First-principles data

HSE06 predicts that a Mg dopant on a Ga site complexed with the As vacancy in GaAs (gallium arsenide) (charge +1, spin 1/2, about C3v symmetry, nucleus: As with 4 Ga at 2.45 to 2.46 Å, 6.03 Å from the atom with the most spin, mean of 6 alike) (remark: this charge is never the stable one; not fully relaxed) has a quadrupole coupling eQVzz/h of ⁷⁵As of 10.9 MHz, a field-gradient asymmetry η of 0.39, a net spin on the atom (in its Voronoi cell) of 0.004 electrons, a net s spin on the atom (in its PAW sphere) of 0.001 electrons and a net p spin on the atom (in its PAW sphere) of 0.001 electrons.